NdCo2GaSn (space group #129)
functional: PBE
formation energy per atom: -0.3 eV atom⁻¹

YScInN3 (space group P3m1)
functional: PBE
B_0: 170 GPa

Cd4Se2STe (space group Pmm2), +3% uniaxial strain along [100]
functional: r2SCAN
distance from selenium to the furthest atom in its first coordination sphere: 2.679 Å
mean ε_trans: -1.105 %

ordered Sn0.75Ge0.25S2 (space group #10)
functional: rev-vdW-DF2
hole effective mass (harmonic mean over directions): 0.892 mₑ

Hf3Sn3N8 (space group #166), -1% (11-20) biaxial strain
functional: PBEsol
(11-20) out-of-plane strain: 0.700 %

B1 YN
functional: SevenNet-l3i5 (machine-learned potential)
B_0: 155 GPa

WOS (space group #65)
functional: vdW-DF-C09
formation energy per atom: -1.3 eV atom⁻¹

Bi2FeAlO6 (space group #12), at p = 4 GPa
functional: PBE+U
remark: doubtful: the result may owe much to the strain of another method's geometry
DOS near E_F (about ±0.2 eV): 0.036 states/eV per atom
spin polarisation of the electronic states near the Fermi level: 34.21 %
largest local spin magnetic moment μ_spin: 4.211 μ_B